First-principles data

compound; space group; measured; method; formation enthalpy [eV/atom]
AlZnSbTe; Pmn2₁, No. 31; -; r2SCAN meta-GGA; -0.41
GaNiLa₂; Amm2, No. 38; -; r²SCAN+rVV10; -0.43
Si₂Se; Cmcm, No. 63; -; r2SCAN meta-GGA; -0.20
SrCrN2; P21/c; -; PBE0; -0.69
Ga₅Co₆Fe; Cmmm, No. 65; -; r2SCAN meta-GGA; -0.19
Ni3In2Se2; R-3m; -; r2SCAN meta-GGA; -0.36
pyrochlore V₂Lu₂O₇; -; -; r²SCAN+U; -3.18
Zn₄Cu₂Sr₉O₁₄; C2/m, No. 12; -; HSE06 hybrid DFT; -2.21
AgSb2Te4; R-3m; -; r²SCAN+rVV10; -0.11
Sn₂Te₅; C2/m, No. 12; -; rev-vdW-DF2; -0.09
Mn₂CuF₉; P3̄m1, No. 164; -; r²SCAN+U; -2.41
InZnTi₂; P4/mmm, No. 123; -; DFT (PBEsol); -0.21
KPF6; Fm-3m; KPF6 (phase not stated): formation enthalpy -2350.6 kJ/mol; r2SCAN meta-GGA; -2.99
Cu₃Pt₄Mn; I4/mmm, No. 139; -; r2SCAN meta-GGA; -0.33
Nb₂Ti₂SrO₆; P4/mmm, No. 123; -; r2SCAN meta-GGA; -2.87
Cu₂MgP₂O₈; P1̄, No. 2; -; r²SCAN+U; -2.13
TcP3; Pnma; -; r2SCAN meta-GGA; -0.52
zinc-blende GaP; F4̄3m, No. 216; formation enthalpy -102.5 kJ/mol (zincblende, 300 K); r²SCAN+rVV10; -0.52
V₂Ti₂AlN₃; P6₃/mmc, No. 194; -; r2SCAN meta-GGA; -1.43
Zn₃Ca₅; I4/mcm, No. 140; -; r2SCAN meta-GGA; -0.19
Sn₄Cu₃CaO₁₂; Im3̄, No. 204; -; r²SCAN+U; -1.76
ZnCuKTe₂; I4̄m2, No. 119; -; r²SCAN+rVV10; -0.62
CoLaSb₂; P4/nmm, No. 129; -; r2SCAN meta-GGA; -0.73
Ga₇Fe₉O₂₄; P1, No. 1; -; r2SCAN meta-GGA; -1.84